Simulation summary

Task: estimate the hybrid DFT (HSE06) result for lonsdaleite Ge.
Answer: theoretical bandgap 0.29 eV

Task: estimate the DFT (PBEsol) result for HfTiSi2 in Pmn21, orthorhombic (+1% uniaxial strain parallel to [100]).
Answer: lattice constant a 3.724 Å, cell parameter along the b axis 6.612 Å, c-axis length 5.092 Å, ρ 7.484 g/cm3, mean nearest-neighbor separation 2.521 Å and shortest Hf–neighbor distance in the first coordination shell 2.655 Å

Q: What does MACE-MPA-0 (machine-learned potential) give for Ti2WGe6 in C222, orthorhombic (+1.5% equibiaxial strain in (001))?
A: The strain energy is 5.429 meV atom⁻¹ and the mean biaxial stress (tension positive) is 3.613 GPa.

Task: estimate the PBE+U result for Gd2CdP2 in Cmc21, orthorhombic.
Answer: maximum spin magnetic moment on a single atom 7.000 μB

Q: What does PW91 give for Nb3W3C5 in Cm, monoclinic (under uniaxial strain of +2.4% in the [100] direction, other dimensions fixed)?
A: The theoretical bandgap is 0.00 eV.

Task: estimate the HSE06@PBE result for MgCdZn2O4 in Pm (-1.6% biaxial strain in the (001) plane).
Answer: theoretical Eg (direct) 2.257 eV

Q: What does DFT (PBE) give for Heusler FeCo2Ge in Fm-3m, cubic (P = 5 GPa) (remark: doubtful)?
A: The density of states N(E) averaged over approximately EF ± 0.2 eV is 0.792 states/eV per atom and the spin polarisation of the electronic states near the Fermi level is -52.06 %.

Q: What does HSE06@PBE give for strontianite (SrCO3) in Pnma, orthorhombic?
A: The theoretical Eg (direct) is 6.541 eV.

Task: estimate the DFT (r2SCAN) result for NaZnCO3F in P-6m2, hexagonal (P = 6 GPa).
Answer: volume change -5.764 %

Task: estimate the DFT (PBEsol) result for AsCoO3 in P4mm (at 5 GPa).
Answer: lattice constant a 3.559 Å, c-axis length 3.948 Å, ρ 6.037 g/cm3, mean nearest-neighbor separation 1.876 Å and mean As-site bond distance (CN = 8) 2.355 Å

Q: What does PET-OMat-S (machine-learned potential) give for SnSi7 in P-43m, cubic (lattice parameters set to GeSi7 values)?
A: The polycrystalline longitudinal elastic wave velocity vl is 7.243 km/s, the polycrystalline shear wave velocity is 3.969 km/s and the Debye temperature from elastic constants is 479.3 K.

Task: estimate the rev-vdW-DF2 result for Ca3SnI8 in P3m1, trigonal (+1% (0001) biaxial strain, out-of-plane dimension fixed).
Answer: mean nearest-neighbor separation 3.160 Å, shortest I–neighbor distance in the first coordination shell 3.143 Å and largest I–ligand distance in the first coordination shell 3.208 Å

Q: What does WC give for Au2BaSnO4 in P-3m1, trigonal (lattice parameters set to Au2PbSnO4 values) (remark: doubtful)?
A: The density of states N(E) averaged over approximately EF ± 0.2 eV is 0.658 states/eV per atom.

Q: What does DFT (PBE) give for NbZr2O6 in Immm?
A: The V/N is 10.9 A^3/atom.

Q: What does AM05 give for RuAl5 in Amm2?
A: The density of states N(E) averaged over approximately EF ± 0.2 eV is 0.377 states/eV per atom.

Task: estimate the PET-OMat-S+D3(BJ) (machine-learned potential) result for BiCuSeO in P4/nmm, tetragonal (P = 8 GPa) (remark: without LO-TO splitting).
Answer: highest optical phonon frequency at Γ 467 1/cm

Task: estimate the DFT (LDA) result for Mo2S3Se in Pmm2, orthorhombic (remark: doubtful: it includes the strain energy of another functional's geometry).
Answer: formation energy per atom -0.99 eV atom⁻¹

Task: estimate the DFT (PBE) result for alpha-LiFeO2-type LiInO2 (-1.2% equibiaxial strain in (001)).
Answer: relative change in the (001) interplanar spacing 2.374 %

Q: What does DFT (LDA) give for Ni8CN in P4/mmm, tetragonal (nonmagnetic calculation) (remark: doubtful: it includes the strain energy of another functional's geometry)?
A: The energy with respect to the ferromagnetically initialized state is 0.55 meV per Ni atom.

Measurements on NbN (phase not stated) find a formation enthalpy of -59 kcal/mol (298 K).
Task: estimate the DFT (LDA) result for WC-type NbN (remark: doubtful: it includes the strain energy of another functional's geometry).
Answer: formation energy per atom -1.76 eV atom⁻¹

Task: estimate the DFT (PBE) result for Ba2HfSnTe6 in P-3m1, trigonal (P = 3 GPa).
Answer: V/N 32.6 A^3/atom

Q: What does DFT (r2SCAN) give for InGaAl2N4 in Pm?
A: The lattice constant a is 5.254 Å, the cell parameter along the b axis is 3.218 Å, the c-axis length is 5.615 Å, the ρ is 5.151 g/cm3, the mean nearest-neighbor separation is 1.924 Å and the ∠(a, c) of the conventional cell is 90.13 degrees.

Task: estimate the PET-OMAD-S (machine-learned potential) result for MgZnO2 in P-4m2, tetragonal.
Answer: V/N 11.9 A^3/atom

Q: What does MACE-MPA-0+D3(BJ) (machine-learned potential) give for Pb2LaTaO6 in C2/m, monoclinic?
A: The formation energy per atom is -2.53 eV atom⁻¹.